Q: What does r2SCAN give for an additional Cl atom in a-Ti37Al27C36 (average over structural realizations, fractional occupancy 0.5 at the lowest-energy site, at equilibrium in an ideal Cl2 atmosphere) (remark: not checked against measurements; a site's energy may be too low, if the glass itself settled; a most stable site has a host atom moved to another place, and a lower one may have been missed; the glass itself settled at a site, which makes this unsure; a learned potential made the glass)?
A: The log10 of the gas pressure in bar at 25 °C is -22.1, the log10 of the gas pressure in bar at 100 °C is -15.8 and the log10 of the gas pressure in bar at 400 °C is -4.8.

Q: What does PBEsol on rescaled r2SCAN geometries give for an additional Cl atom in a-Al60Ti40 (average over structural realizations, fractional occupancy 0.5 at the lowest-energy site, at equilibrium in an ideal Cl2 atmosphere) (remark: not checked against measurements; a site's energy may be too low, if the glass itself settled; a most stable site has a host atom moved to another place, and a lower one may have been missed; the glass itself settled at a site, which makes this unsure; a learned potential made the glass)?
A: The log10 of the gas pressure in bar at 25 °C is -20.6, the log10 of the gas pressure in bar at 100 °C is -14.6 and the log10 of the gas pressure in bar at 400 °C is -4.1.

Task: estimate the r2SCAN result for an extra Cl atom in amorphous Ti35Al15N50 (mean over cells, most stable site half filled in equilibrium with ideal Cl2 gas) (remark: not checked against measurements; the glass itself settled at a site, which makes this unsure; a cell of the glass isn't fully settled; a most stable site has a host atom moved to another place, and a lower one may have been missed; a site's energy may be too low, if the glass itself settled; a learned potential made the glass).
Answer: log10 of the gas pressure in bar at 25 °C -52.2, log10 of the gas pressure in bar at 100 °C -39.8 and log10 of the gas pressure in bar at 400 °C -18.0